r2SCAN predicts that Ag3Sn [Imm2] has a width of hyperbolic range of 0.00 eV.